DFT results

When a nearest-neighbor Zn_Si–Zn_Si pair in diamond cubic Si (charge -1, spin 1/2, about C2h symmetry, nucleus: Si with 4 Si at 2.34 to 2.36 Å, 3.8 Å from the atom with the most spin, mean of 4 alike) is calculated with HSE06 (remark: probably depends on the cell's size), the net unpaired spin inside the atomic Voronoi polyhedron is 0.011 electrons and the p-projected spin magnetization within the atom's PAW sphere is 0.005 electrons.
When polar orthorhombic (Pca21) Hf0.5Zr0.5O2 with La on 6.25% of the cation sites, Sc on 6.25% of the cation sites and compensating vacancies on 3.12% of the O sites (stress-free, one quasi-random Hf14Zr14La2Sc2O62 cell, single domain, axis 1 the long one and 3 along the polarization as counted from fluorite) is calculated with r2SCAN (remark: not checked against measurements; the polar phase is strongly distorted), the stiffness tensor element c44 is 70 GPa, the stiffness tensor element c55 is 53 GPa and the stiffness tensor element c66 is 86 GPa.
We ran HSE06 ΔSCF on r2SCAN geometries on a Ga atom (neighbours O at 1.88, 1.90, 1.92, 2.06 and 2.19 Å; nearest metal In at 2.95 Å; 3.43 Å from the defect) at an O vacancy (charge +2; the missing O was bonded to 2 In and 2 Ga; nearest metals Ga at 2.0 Å, Ga at 2.3 Å, In at 2.5 Å, In at 2.5 Å and Ga at 3.0 Å) in a-InGaZnO4 (cooling rate 3 K/ps) (remark: not checked against measurements; a learned potential made the glass; without the cell's charged background, about 0.2 eV higher per unit of positive charge) and found that its ΔEB(Ga 2p) with respect to the pristine-film Ga average is 0.72 eV.
When Mo(CO)6 adsorbed on AlN(0001) with 0.75 ML NH2 + 0.25 ML NH3 on the surface Al atoms (surface cell area 1.00 nm²) is calculated with transition-state theory on optB88-vdW//r2SCAN+rVV10 (remark: not checked against measurements; the polar slab has an unscreened field), the lg(k_des/s⁻¹), molecular desorption, T = 150 °C is 11.5 and the lg(k_des/s⁻¹), molecular desorption, T = 250 °C is 12.5.
We ran ωB97M-V/SMD//B3LYP-D4 on aq. HO2⁻ oxidation of Si(SiH3)2(OH)-SiH3 (Si-Si bond, Si cluster model) (1 further explicit water, etchant at 1 mol/L, multistep oxidation) (remark: this method missed its lab check; the vibrations don't confirm a saddle; with so few waters the separated reactants lie too high, so the etchant seems too reactive) and found that its ΔG(25 °C) for separated reactants → TS2 (Si–Si and O–O cleavage with Si–O formation and H transfer) is 2.8 kJ/mol.
When polar o-ZrO2 co-doped with cation-site Ta (12.5%) and anion-site N (6.25%) (σ = 0, Zr28Ta4O60N4 SQS (one configuration), homogeneous P reversal through P4_2/nmc) is calculated with r2SCAN (remark: not checked against measurements), the ΔEsw (switching barrier) is 45.0 meV per formula unit, the energy of the polarization-reversed state with respect to the starting state, for a fixed dopant arrangement is 1.0 meV per formula unit and the half the switched polarization along c is 51.9 μC/cm².
We ran RPBE//rev-vdW-DF2 on atomic hydrogen adsorbed on molybdenum (321) with chlorine preadsorbed at 9.0 atoms/nm² (supercell area of 1.11 nm²) (remark: the same calculation in rev-vdW-DF2 missed its lab check on clean surfaces) and found that its formation energy relative to H2(g) is -0.26 eV and its coverage-induced change in adsorption energy from the clean surface (positive if weaker) is 0.42 eV.
When the point defect Sn_Hf in monoclinic HfO2 in P21/c (charge -1, spin 1/2, about C1 symmetry, nucleus: O with 3 Hf at 2.11 to 2.20 Å and 1 Sn at 2.37 Å, 2.37 Å from the atom with the most spin) is calculated with DD-PBE0 on HSE06 geometries (remark: this charge is never the stable one), the ¹⁷O isotropic hyperfine coupling constant is -50.6 MHz, the ¹⁷O anisotropic HFCC A_aniso (A∥ = A_iso + 2A_aniso) is -7.57 MHz, the ¹⁷O NQCC is -0.72 MHz and the net unpaired spin inside the atomic Voronoi polyhedron is 0.063 electrons.